First-principles data

MgTiO3 in R-3, R-3 order with 62% unlike pairs | rSCAN (remark: doubtful: it includes the strain energy of another functional's geometry) | energy relative to the R$\bar{3}$ ordering with 25% unlike pairs 87.23 meV atom⁻¹
LiNbO3-type TiZnO$_{3}$ | MS-PBEl (remark: doubtful: it includes the strain energy of another functional's geometry) | energy relative to the R$\bar{3}$ ordering with 25% unlike pairs 27.61 meV atom⁻¹